Calculated properties

Formula  Space group  Case  Functional  WF [eV]  lab value
CuMn$_{2}$O$_{4}$  I4$_{1}$/amd, No. 141  (001) face, outermost layer half a plane of Cu, subsurface 2 O  DFT (r2SCAN)  4.7  -
Sc2FeZnC  P4/mmm  (100) surface, ending in ScZn over ScFeC  DFT (r2SCAN)  3.5  -
DyAgPb  P6$_{3}$mc, No. 186  (0001) face, outermost layer Dy, subsurface Pb  DFT (r2SCAN)  3.1  -
Cu$_{3}$SiO$_{4}$  I-42m, No. 121  (112) face, outermost layer half a plane of O, subsurface Cu$_{3}$Si  DFT (r2SCAN)  6.3  -
La$_{3}$Pt$_{3}$Bi$_{4}$  I-43d, No. 220  (211) face, outermost layer Bi, subsurface La  r2SCAN+rVV10  3.4  -
YCu$_{4}$Al$_{8}$  I4/mmm, No. 139  (101) face, outermost layer Al, subsurface YCu$_{2}$Al$_{2}$  DFT (r2SCAN)  4.1  -
La$_{2}$Ni$_{2}$In  Pbam, No. 55  (110) face, outermost layer In, subsurface Ni  DFT (r2SCAN)  3.3  -
NiPdP  P-62m, No. 189  (11-21) face, outermost layer 2 P, subsurface 2 Pd  DFT (r2SCAN)  5.0  -
ScAl$_{3}$  P6$_{3}$/mmc, No. 194  (10-10) face, outermost layer half a plane of Al, subsurface Sc$_{2}$Al$_{2}$  DFT (r2SCAN)  3.8  -
ZrAuIn  F-43m  (311) surface, ending in Au over Zr  DFT (r2SCAN)  3.6  -
YPdSi$_{2}$  Pnma, No. 62  (100) face, outermost layer 2 Pd, subsurface Y  DFT (r2SCAN)  3.7  -
HoAuPb  F-43m, No. 216  (100) face, outermost layer half a plane of Au, subsurface HoPb  DFT (r2SCAN)  3.7  -
La$_{5}$Ir$_{2}$O$_{12}$  C2/m, No. 12  (11-2) face, outermost layer O, subsurface IrO$_{4}$  DFT (r2SCAN)  4.1  -
Ca$_{4}$IrO$_{6}$  R-3c, No. 167  (01-12) face, outermost layer half a plane of Ca, subsurface O  DFT (r2SCAN)  1.4  -
YPtAs  P6$_{3}$/mmc, No. 194  (0001) face, outermost layer half a plane of Y, subsurface As  DFT (r2SCAN)  2.2  -
Y$_{3}$Mg$_{3}$PtZn$_{2}$  P-62m, No. 189  (11-20) face, outermost layer Mg, subsurface 2 Y  DFT (r2SCAN)  3.1  -
HfB$_{12}$  Fm-3m, No. 225  (110) face, outermost layer 5 B, subsurface 5 B  DFT (r2SCAN)  5.1  -
V$_{6}$MnGa  Pm-3, No. 200  (100) face, outermost layer half a plane of V, subsurface V$_{2}$Mn  DFT (r2SCAN)  4.2  -
CsCl-type InTe  -  (210) face, outermost layer half a plane of In, subsurface Te  r2SCAN+rVV10  5.0  -
Ca5InAl2  I4/mcm  (101) surface, ending in Al over Ca and Ca  DFT (r2SCAN)  3.3  -
Fe$_{2}$MnAl  I4mm, No. 107  (001) face, outermost layer MnAl, subsurface 2 Fe  DFT (r2SCAN)  4.5  -
cubic ReO3  Pm-3m  (111) surface, ending in half a plane of O over Re  DFT (r2SCAN)  6.1  ReO3 (Pm-3m): work function 6.75 eV (polycrystalline thin film)
Zr$_{8}$CN$_{2}$  C2/m, No. 12  (100) face, outermost layer Zr, subsurface Zr$_{3}$N  DFT (r2SCAN)  3.5  -
Zr$_{8}$Sn  I4/mmm, No. 139  (101) face, outermost layer 3 Zr, subsurface 3 Zr  DFT (r2SCAN)  3.4  -